DFT (PBEsol) run on RhRaF6 (R-3m, rhombohedral), (11-20) facet, t_film = 3.8 Å finished: EA = 6.48 eV
DD-RSH-CAM run on CuY3GeS7 (P6_3, hexagonal) finished: calculated maximum gap around the Fermi energy = 3.235 eV, calculated HOMO-LUMO energy gap ΔEHL = 3.235 eV [measured: band gap 2.12 eV (hexagonal, approximate value)]